| Crystal | Symmetry | System | Method | Remark | Result |
|---|---|---|---|---|---|
| wurtzite Al0.75Sc0.25N alloyed with Y at 8.33% of the cation sites | - | (0001) thin film under -1% biaxial strain, one quasirandom Al32Sc12Y4N48 supercell | PBEsol | the same calculation in r2SCAN+rVV10 missed its lab check | optical permittivity perpendicular to c 5.48; optical permittivity along c 5.70 |
| gaseous BH2(NEtMe)⁺ | - | doublet, cation of: (ethylmethylamino)borane | ωB97X-D3(BJ) | - | zero-point energy 3.568 eV |
| alpha-TeO2 | P41212 | Mo-on-Te substitution, chemical potentials referenced to the elemental phases | rev-vdW-DF2 with HSE06 band edges | not checked against measurements | formation energy with Fermi level in mid gap -1.74 eV; most stable charge with Fermi level in mid gap 2 e |
| SiCl2I2* dissociation to SiCl2I* + I* on Ni-terminated δ-Ni2Si(100) (cell axes ordered b < a < c) | - | - | harmonic transition-state theory on RPBE//rev-vdW-DF2 | a bond is so stretched that an adsorbate may be little more than its pieces; the barrier may be too low, as DFT didn't follow the whole path | log10 of the backward rate constant in s⁻¹ (300 °C, per site at unit coverages) -4.2 |
| gas-phase dissociative electron attachment e⁻ + tBuSH → StBu + H⁻ | - | parent molecule: tert-butanethiol | CCSD(T)//ωB97X-D3(BJ) | not checked against measurements | thermochemical threshold energy at 0 K 3.00 eV |
| polar o-Hf0.5Zr0.5O2 with 3.12% of the cations replaced by Mg and 1.56% of the O sites left vacant as compensation | - | coherent with the (001) plane of the polar phase at -2% biaxial strain, in its own most stable orientation, one SQS supercell (Zr16Hf15MgO63) | PBEsol | not checked against measurements | shortest edge of the pseudocubic cell 4.932 Å; middle edge of the pseudocubic cell 5.129 Å; longest edge of the pseudocubic cell 5.256 Å |
| bare m-HfO2(001) surface | - | surface Hf atom (bonded to 6 O, and to Cl of the adsorbate; 1.0 Å below the adsorbate-free surface's top heavy atom) beside reacted MoO2Cl2 (split into ClMoO2 (on Hf and O) and Cl (on Hf)), coverage 0.95 × 10¹⁴ cm⁻² | PBEsol ΔSCF on r2SCAN+rVV10 geometries | its lab check passed, but had no case like this; the surface is metastable, as it has a lower form; its calibration, in a metal, may not carry over; other products may be lower; less sure for a transition metal in a compound | core-level Hf 4f7/2 binding energy (from the vacuum level of the adsorbate-free surface, calibrated to one measured line) 21.66 eV |
| underdense amorphous InGaZnO4 of density 5.24 g/cm³ | - | O atom (bonded to 1 In, 2 Ga and 1 Zn; to 2 Ga and 1 Zn without the defect; 2.51 Å from the defect) at interstitial H (charge -1; as H on metal; nearest metals Ga at 1.6 Å, Zn at 2.4 Å, Zn at 2.4 Å, Zn at 2.8 Å and In at 3.0 Å) | r2SCAN | such values missed their lab check; a learned potential made the glass; usually not the lowest form at this charge; the sign means little, as η is near 1 | quadrupole coupling C_Q of ¹⁷O -2.76 MHz; field-gradient asymmetry η 0.92 |
| model SiOCH: methylated a-SiO2, 2.8 Si-CH3 nm⁻², 1.4 OH nm⁻² | - | (diethylamino)trimethylsilane adsorbed, supercell area of 1.45 nm² | transition-state theory on r2SCAN+rVV10 | not checked against measurements; one patch of a glass that a learned potential made; the slab may have a lower form | Arrhenius activation energy of molecular desorption (250 °C) 0.79 eV; log10 of the prefactor of molecular desorption in s⁻¹ (250 °C) 18.8; log10 of the rate constant of molecular desorption in s⁻¹ (150 °C) 9.4; log10 of the rate constant of molecular desorption in s⁻¹ (250 °C) 11.3; log10 of the rate constant of molecular desorption in s⁻¹ (350 °C) 12.5 |
| the reaction TaBr* + H* → Ta* + HBr* on Si-terminated TaSi2(10-12) | - | - | harmonic transition-state theory on optB88-vdW//rev-vdW-DF2 | the same calculation in rev-vdW-DF2 missed its lab check on barriers; the saddle is mainly another motion than the bond's breaking | log10 of the forward rate constant in s⁻¹ (200 °C, per site at unit coverages) -15.4; log10 of the forward rate constant in s⁻¹ (300 °C, per site at unit coverages) -10.2; log10 of the forward rate constant in s⁻¹ (400 °C, per site at unit coverages) -6.6; log10 of the backward rate constant in s⁻¹ (300 °C, per site at unit coverages) 12.6 |
| Gd-doped monoclinic Hf0.5Zr0.5O2 (P21/c) with Gd on 12.5% of cation sites and charge-compensating vacancies on 3.12% of O sites | - | stress-free, Hf14Zr14Gd4O62 SQS supercell, one configuration | r2SCAN+rVV10 | - | mean Bader charge of Gd 2.20 e; mean Bader charge of Hf 2.71 e; mean Bader charge of Zr 2.68 e; mean Bader charge of O -1.36 e |
| polar o-Hf0.25Zr0.75O2 with 6.25% of the cations replaced by Sc and 1.56% of the O sites left vacant as compensation | - | stress-free, Zr23Hf7Sc2O63 SQS supercell, one configuration | r2SCAN+rVV10 | - | effective coordination number of O 3.4; mean bond length of O 2.138 Å |